Calculated properties

Q: What does RPBE give for Pd₄Au₃Hg(110) (Im3̄m, #229)?
A: The DFT (RPBE) adsorption energy for O* is 2.19 eV.